We ran r2SCAN on HSE06 geometries on a Cr-on-In substitution in bixbyite In2O3 (charge 0, spin 3/2, on the In site with 6 O at a mean 2.18 Å, about S6 symmetry, nucleus: Cr with 6 O at 2.05 Å, part of the defect and with the most spin) and found that its Voronoi atomic spin population ρ is 2.874 electrons.